Simulation summary

Within RPBE//rev-vdW-DF2, the bond-breaking step SiH$_{3}$SiH$_{2}$SiH$_{2}$* → SiH$_{2}$SiH$_{2}$* + SiH$_{3}$* on the Mo/Si-terminated (110) slab of tetragonal MoSi$_{2}$ (remark: a bond is so stretched that an adsorbate may be little more than its pieces) is found to have a transition-state energy relative to the adsorbed reactant of 0.40 eV. The band of the bend of OH bonded to Ga and In (the 3rd highest in wavenumber of 4 such; 2 modes per cell) at the reacting site before the step O-H* + O-AlCl2* → (O)2AlCl* + HCl (earlier: AlCl3 monomer binds at O-H and loses Cl as HCl) on OH-terminated amorphous InGaZnO$_{4}$ (6.9 OH nm⁻²) (1.2 nm² cell) was studied in PBEsol (remark: such values missed their lab check in r2SCAN+rVV10; one small patch, and a learned potential made the glass; other bonds also changed, which the equation doesn't show), where its intensity-weighted centroid of the harmonic frequencies equals 841 cm^-1. Within r²SCAN, W replacing Ni at the coincidence interface of NiAl(110) with O-terminated α-quartz SiO$_{2}$(0001) (one solute atom per 1.74 nm², matched at 15:8 surface cells, rotated by 30°, SiO2 strained by 2.9% and 0.8%) (remark: this method missed its lab check; an idealized interface, with no sites tried inside the SiO2; the partner has distorted; the conductor would break within itself first; the fracture surfaces are metastable; the bare oxygen-rich face may have a lower form) is found to have a ΔW$_{sep}$ per solute atom (Rice-Wang), solute on the NiAl fracture surface, negative for embrittlement of 0.10 eV and a solute-induced change in the work of separation per unit area, with the solute left on the NiAl fracture surface of 0.01 J/m^2. Within PBE0-D3(BJ)/SMD//B3LYP-D4, the aqueous SiF$_{3}$-NHSi(CH$_{3}$)$_{3}$ + H$_{3}$PO$_{4}$ reaction (Si–N cleavage, SiCN cluster model) (3 further explicit waters, etchant at 1 mol/L, associative path) (remark: this method missed its lab check; the change with temperature is unreliable; rough, as its top isn't a saddle; ωB97M-V's Si-N barriers are far below those from measured etch rates) is found to have a log10(k$_{Eyring}$/s⁻¹) per bond at 80 °C with 1 mol/L etchant of 3.6 and a log10(k$_{Eyring}$/s⁻¹) per bond at 160 °C with 1 mol/L etchant of 5.5. Within HSE06 ΔSCF, an added O atom (bonded to 2 Si at 1.59 to 1.78 Å with an angle of 134°; 0.5 Å into the amorphous Si4O5N2 from the interface) at a Si dangling bond (backed by three Si, a model of the Pb1 centre) with added O (charge -1; 0.2 Å into the Si from the interface) in a stack of Si$_{4}$O$_{5}$N$_{2}$-on-silicon system with (001) substrate orientation (remark: atoms' shifts narrowly missed their lab check; one small model of the interface) is found to have an O 1s chemical shift from the average binding energy in the bulk-like region of the amorphous Si$_{4}$O$_{5}$N$_{2}$ in the absence of the defect of -3.14 eV. Within harmonic transition-state theory on RPBE//rev-vdW-DF2, the reaction Ir(acac)3* → Ir(CH3C(O)CC(CH3)O)(acac)2* + H* on Ir(211) precovered with 2.2 Si per nm² (1.82 nm² cell, acac: acetylacetonate) (remark: the barrier may be far too high, as the path may not begin at the reactant's lowest pose; may be too fast, as any rise to the separated fragments isn't counted) is found to have a log10 of the reaction probability per gas-surface collision at 300 °C of -20.0. One NO molecule in amorphous porous organosilicate (SiCOH) with a 2:3 molar ratio of methyl groups to silicon (Si$_{27}$C$_{18}$O$_{45}$H$_{54}$ structural model) (at one cell's bottleneck, centred 2.87 Å from the nearest atom of the undisturbed glass, closest contact O to H 2.82 Å) was studied in r2SCAN+rVV10 (remark: not checked against measurements; the glass is a bond-switching model; the search can miss sites where the gas takes an electron or reacts; a lower path may be missing; the top is approximate, as no saddle converged), where its energy barrier for permeation from the gas phase to the highest saddle point on the most favourable path through the glass equals -0.15 eV, its diffusion energy barrier ΔE$_{diff}$ (top of the easiest pathway through the glass, with the lowest-energy site as zero) equals 0.09 eV and its ZPE correction to the permeation barrier equals 0.01 eV. An O atom (bonded to 3 Al at 1.74 to 1.85 Å; 4.5 Å from the defect's centre; 5.3 Å into the amorphous Al2O3 from the interface) at an O vacancy (charge 0; 3.7 Å into the amorphous Al2O3 from the interface) in a stack of amorphous Al2O3 on amorphous SiO2 was studied in PBEsol ΔSCF on HSE06 geometries (remark: atoms' shifts narrowly missed their lab check; one small model of the interface), where its O 1s chemical shift from the average binding energy in the bulk-like region of the amorphous Al$_{2}$O$_{3}$ in the absence of the defect equals -0.17 eV, its initial-state component of the O 1s binding-energy shift, referenced to the average peak position inside the pristine a-Al$_{2}$O$_{3}$ equals -0.22 eV and its final-state contribution to the O 1s core-level shift relative to the mean line inside defect-free amorphous Al$_{2}$O$_{3}$ equals 0.05 eV. Within ωB97M-V//ωB97X-D3(BJ), the gas-phase dissociation W(CO)5(SMe2) → W(CO)4(SMe2) + CO (remark: not checked against measurements) is found to have a bond cleavage energy at 0 K of 1.73 eV. the saddle point for the gas-phase MoOCl$_{3}$ + Si$_{2}$H$_{6}$ → Mo(SiH$_{3}$O)(SiH$_{3}$)Cl$_{3}$ addition (doublet path) was studied in ωB97X-V, where its magnitude of the imaginary wavenumber equals 335 cm^-1, its molybdenum–silicon interatomic distance for the additional bond joining the reactants equals 2.87 Å, its Mo-Si Mayer bond order (extra bond between the reactants) equals 0.27, its total Hirshfeld charge of the reactant 1 fragment equals -0.20 e and its net spin population (α − β) on the first reactant moiety equals 1.01. A tungsten interstitial (W$_{\mathrm{i}}$) in cubic gallium arsenide (net spin 3 μB at charge +3 and 2 μB at charge +2) was studied in r²SCAN (remark: one charge would lose its carrier to a band; such energies were too low in their lab check), where its vertical emission energy for radiative capture of an electron by the defect in charge state +3 equals 0.95 eV. Within ωB97M-V/C-PCM//B3LYP-D4, the aqueous cleavage of the Si-O bond of Si(OH)3-OTi(OH)3 (a cluster model of a silicate of Ti) by water (helped by H3PO4) (3 further explicit waters, etchant at 1 mol/L, associative path) (remark: this method missed its lab check; includes the metal's uptake of water; the metal may hold too few waters; forms with a further bridge, which can be much lower, were left out) is found to have a G$_{rel}$ of the reactant complex (RC) at 25 °C, with the infinitely separated reactants set to zero of -28.8 kJ mol⁻¹, a free energy of activation from the separated reactants to the first transition state at 25 °C (Si–O bond formation with 2 hydrogen transfers) of 39.5 kJ mol⁻¹, a Gibbs free energy of the intermediate (adduct) relative to the separated reactants at 25 °C of 32.8 kJ mol⁻¹, a Gibbs energy of the Si–O cleavage transition state (TS2) at 25 °C measured from the reactants at infinite separation of 48.9 kJ mol⁻¹ and a G$_{rel}$ of the product complex (25 °C, reference: infinitely separated reactants) of 4.7 kJ mol⁻¹. Within harmonic transition-state theory on RPBE//rev-vdW-DF2, the reaction Hf(N(CH3)2)2(NH2)(Cp)* → Hf(N(CH3)2)(NH2)(Cp)* + N(CH3)2* on Hf/N-terminated HfN(100) is found to have a log₁₀ of the forward rate constant k$_{f}$ (s⁻¹) at 200 °C of 8.6, a log₁₀ of the forward rate constant k$_{f}$ (s⁻¹) at 300 °C of 9.4, a log₁₀ of the forward rate constant k$_{f}$ (s⁻¹) at 400 °C of 10.1 and a log10(k$_{rev}$/s⁻¹) at 300 °C, per site at unit coverages of -0.6. Manganese substituting for aluminum (MnAl) in wurtzite aluminum nitride (charge -1, spin 5/2, about C3v symmetry, nucleus: Al with 4 N at 1.89 Å, 4.99 Å from the atom with the most spin) was studied in HSE06 (remark: the isotropic part lacks core polarization), where its smallest-magnitude principal value of the ²⁷Al hyperfine tensor equals 1.04 MHz, its intermediate-magnitude principal component of A(²⁷Al) equals 1.04 MHz and its largest-magnitude principal value of the ²⁷Al hyperfine tensor equals 1.79 MHz. C on Si's site next to Mg on Si's site in 4H-SiC (space group P63mc) (on the hexagonal site of Si and the quasi-cubic site of Si, net spin 3 μB at charge +1 and 2 μB at charge 0) was studied in r²SCAN (remark: the spin is unsure; such values missed their lab check), where its 0 K emission peak width (FWHM) for capture of a CBM electron by the +1 charge state equals 0.31 eV. Within LAK on r2SCAN geometries, an O atom (bonded to 2 In and 2 Zn at 1.99 to 2.19 Å) in amorphous In-Ga-Zn oxide (In:Ga:Zn = 1:1:4) (defect-free, quenched sample 5) (remark: such values missed their lab check; a learned potential made the glass) is found to have an electric quadrupole coupling constant C_Q of the O-17 nucleus of 3.14 MHz.